First-principles data

Calculations on Y2O2(CN2) (yttrium oxycyanamide) (P63/mmc) with AFQMC on the volume (against r²SCAN) yield an AFQMC volume correction of -0.2 %.